Computed values

amorphous In-Zn-O with In:Zn = 2:1, In atom (bonded to 5 O; 3.56 Å from the defect) at an O vacancy holding one H (charge +1; as H on metal; the missing O was bonded to 3 In; nearest metals In at 1.7 Å, In at 2.0 Å, In at 3.3 Å, Zn at 3.5 Å and In at 3.6 Å) by HSE06 on r2SCAN geometries (remark: such values missed their lab check, which had only other elements; a learned potential made the glass; includes a lasting rearrangement of the glass; the sign means little, as η is near 1) -> ¹¹⁵In C_Q 167 MHz
amorphous In-Ga-O with In:Ga = 2:1, In atom (bonded to 5 O; to 6 O without the defect; 3.63 Å from the defect) at interstitial H (charge -1; as H on metal; nearest metals In at 1.8 Å, In at 2.0 Å, In at 3.0 Å, In at 3.4 Å and Ga at 3.5 Å) by r2SCAN (remark: such values missed their lab check, which had only other elements; a learned potential made the glass; usually not the lowest form at this charge; includes a lasting rearrangement of the glass) -> ¹¹⁵In C_Q 330 MHz, EFG asymmetry parameter η 0.82
amorphous In-Zn-O with In:Zn = 5:1, In atom (bonded to 6 O; 3.83 Å from the defect) at an O vacancy (charge +2; the missing O was bonded to 2 In and 2 Zn; nearest metals Zn at 2.3 Å, In at 2.4 Å, In at 2.4 Å, Zn at 2.7 Å and In at 3.8 Å) by HSE06 on r2SCAN geometries (remark: such values missed their lab check, which had only other elements; a learned potential made the glass) -> ¹¹⁵In C_Q 194 MHz
amorphous In-Ga-O with In:Ga = 3:1, In atom (bonded to 6 O; to 5 O without the defect; 2.59 Å from the defect) at interstitial H (charge +1; as a hydroxyl; nearest metals In at 2.6 Å, In at 2.6 Å, In at 2.6 Å, In at 2.8 Å and In at 3.2 Å) by HSE06 on r2SCAN geometries (remark: such values missed their lab check, which had only other elements; a learned potential made the glass; includes a lasting rearrangement of the glass) -> ¹¹⁵In C_Q 411 MHz
amorphous In-Ga-Zn oxide (In:Ga:Zn = 3:1:1), In atom (bonded to 5 O; 2.93 Å from the defect) at interstitial H (charge -1; as a hydroxyl; nearest metals Zn at 2.6 Å, In at 2.9 Å, In at 2.9 Å, Ga at 3.0 Å and In at 3.1 Å) by LAK on r2SCAN geometries (remark: such values missed their lab check, which had only other elements; a learned potential made the glass; it may ionize in a larger cell; metals trap two of the electrons, and in HSE06 such forms are almost never as stable as charge +1) -> ¹¹⁵In C_Q -145 MHz